CdCoF4 (Cmmm) was studied in PET-OMat-S (machine-learned potential), where its Hill shear modulus equals 26.99 GPa and its polycrystalline Young's modulus (Hill) equals 73.35 GPa.
Pb2ZrTiO6 (P4mm) was studied in PBEsol, where its Hill shear modulus equals 45.49 GPa, its polycrystalline Young's modulus (Hill) equals 120.4 GPa, its energy per atom referenced to the Cm structure equals -7.79 meV per atom, its Poisson's ratio (Hill) equals 0.323 and its isotropic aggregate VP equals 4.674 km/s. Measurements on PbZr0.5Ti0.5O3 (alloy) find a shear modulus of 30 GPa (ceramic, sample possibly porous).
TaNb5C3N3 (#8) was studied in SevenNet-0 (machine-learned potential), where its Hill shear modulus equals 113.0 GPa and its polycrystalline Young's modulus (Hill) equals 300.7 GPa.
ordered Ga0.25In0.75P0.5Sb0.5 (#160) was studied in SevenNet-l3i5 (machine-learned potential), where its Hill shear modulus equals 18.45 GPa, its polycrystalline Young's modulus (Hill) equals 48.21 GPa, its stiffness matrix element C11 equals 65.31 GPa, its stiffness matrix element C12 equals 30.55 GPa, its stiffness matrix element C13 equals 25.51 GPa and its stiffness matrix element C33 equals 80.75 GPa.